First-principles data

According to a learned potential, on a structure that the potential relaxed and DFT didn't, Ta3Ru8Al3Sn2 (space group Pm-3m, #221) has a V_MLIP (MLIP-relaxed geometry, not DFT-relaxed) of 14.77 Å³ per atom, a MLIP formation energy (MLIP-relaxed structure, no DFT relaxation) of -0.622 eV atom⁻¹ and a machine-learned force field energy above the hull of competing phases (MLFF-optimised geometry, not optimised by DFT) of 11 meV per atom.